Calculated properties

LAK on r2SCAN geometries predicts that an O atom (bonded to 1 In and 2 Zn at 1.91 to 2.08 Å) in a-In-Zn-O (cation ratio In:Zn = 2:1) (no defects, quench #8) (remark: such values missed their lab check; a learned potential made the glass) has a ¹⁷O quadrupole coupling constant (C_Q) of 4.91 MHz. r2SCAN meta-GGA gives an O atom (bonded to 1 In and 2 Zn; to 1 In and 3 Zn without the defect; 2.98 Å from the defect) at interstitial H (charge -1; as a hydroxyl; nearest metals Zn at 2.5 Å, Zn at 2.7 Å, In at 2.8 Å, Zn at 2.8 Å and In at 3.1 Å) in amorphous In-Zn oxide (In:Zn = 1:2) (remark: such values missed their lab check; a learned potential made the glass; it may ionize in a larger cell; metals trap two of the electrons, and in HSE06 such forms are almost never as stable as charge +1; includes a lasting rearrangement of the glass) a ¹⁷O quadrupole coupling constant (C_Q) of -1.50 MHz and a ηQ of 0.68. r2SCAN meta-GGA predicts that an O atom (bonded to 2 In and 1 Ga; 2.67 Å from the defect) at an O vacancy (charge 0; the missing O was bonded to 2 In and 2 Ga; nearest metals Ga at 1.6 Å, Ga at 1.7 Å, In at 2.6 Å, In at 2.8 Å and Ga at 3.4 Å) in a-In-Ga-O (cation ratio In:Ga = 2:1) (remark: such values missed their lab check; a learned potential made the glass; includes a lasting rearrangement of the glass) has a ¹⁷O quadrupole coupling constant (C_Q) of 4.96 MHz and a ηQ of 0.81. HSE06 on r2SCAN geometries gives an O atom (bonded to 2 In and 2 Zn; 3.78 Å from the defect) at interstitial H (charge -1; as a hydroxyl; nearest metals In at 2.5 Å, In at 2.7 Å, In at 2.8 Å, In at 2.8 Å and In at 3.1 Å) in amorphous In-Zn oxide (In:Zn = 1:1) (remark: such values missed their lab check; a learned potential made the glass; it may ionize in a larger cell; metals trap two of the electrons, and in HSE06 such forms are almost never as stable as charge +1) a ¹⁷O quadrupole coupling constant (C_Q) of 2.01 MHz.